Simulation summary

When SrMg2Si2 (I4/mmm) is calculated with r²SCAN, the formation energy from the elements is -0.4 eV atom⁻¹.
We ran HSE on spinel Fe2MnO4 and found that its formation energy from the elements is -1.9 eV atom⁻¹. In the lab, it shows a formation enthalpy of -292.8 kcal/mol (spinel, 298 K, galvanic cell EMF).
When orthorhombic AlF4Na (Cmcm, orthorhombic) is calculated with r2SCAN0, the formation energy from the elements is -3.7 eV atom⁻¹.
When Lu6Ta3N7 (R-3m) (no spin) is calculated with r²SCAN, the formation energy from the elements is -1.6 eV atom⁻¹.
When Ba2Fe2O5 (I-42m) is calculated with r2SCAN+rVV10, the formation energy from the elements is -2.3 eV atom⁻¹.
We ran r2SCAN+rVV10 on monoclinic Cs2O3Th (C2/m, monoclinic) and found that its formation energy from the elements is -2.7 eV atom⁻¹.
We ran r²SCAN on rhombohedral AsF6Li (R-3, rhombohedral) and found that its formation energy from the elements is -2.6 eV atom⁻¹.
When hexagonal BaO3Ru (P63/mmc, hexagonal) is calculated with r²SCAN, the formation energy from the elements is -2.0 eV atom⁻¹.